| formula | space group | system | functional | result |
|---|---|---|---|---|
| Ru2Co2CuAl3 | P2/m | +3% biaxial strain in the (001) plane | DFT-PBE | d_max from Co to its first coordination shell 2.563 Å; strain along the (001) plane normal -2.994 % |
| monoclinic CoSb2 | P2_1/c | -0.5% uniaxial strain along [100] | DFT-PBE | d_max from Co to its first coordination shell 2.608 Å; average lateral strain 0.135 % |
| Ni2CoRu | Cc | +1.2% uniaxial strain along [100] | DFT-PBE | d_max from Co to its first coordination shell 2.622 Å; average lateral strain -0.322 % |
| Cu2AgCo | C2/m | +1% biaxial strain in the (001) plane | DFT-PBE | d_max from Co to its first coordination shell 2.695 Å; strain along the (001) plane normal -1.327 % |
| CoFe3B2 | Fmm2 | +0.8% uniaxial strain along [010] | DFT-PBE | d_max from Co to its first coordination shell 2.696 Å; average lateral strain -0.196 % |
| PtCoTi2Zr2 | C2/m | +2% biaxial strain in the (100) plane | DFT-PBEsol | d_max from Co to its first coordination shell 2.689 Å; strain along the (100) plane normal -2.005 % |
| CoFeB2 | Pmc2_1 | +1.6% uniaxial strain along [001] | DFT-PBE | d_max from Co to its first coordination shell 2.147 Å; average lateral strain -0.493 % |
| Co6HfZr2Si6 | C2/m | +2% biaxial strain in the (100) plane | DFT-PBE | d_max from Co to its first coordination shell 2.260 Å; strain along the (100) plane normal -1.573 % |